Simulation summary

According to r2SCAN meta-GGA, orthorhombic La₃Zn₃Ga₂ [Cmcm] has a hyperbolic window width ΔE of 0.00 eV, a chroma C* of 1, a L* colour parameter of 81, a colour coordinate a* of -1, a b* value of 0.0 and a lowest plasma energy E_p over electric-field directions of 2.25 eV.